Computed values

Crystal	Theory	Shortest bond from adsorbate F to surface Mo [Å]	C-Si bond length within the adsorbate [Å]	Si-F bond length within the adsorbate [Å]
Mo(110) with adsorbed SiF(CH3)3	rev-vdW-DF2	2.35	1.86	1.67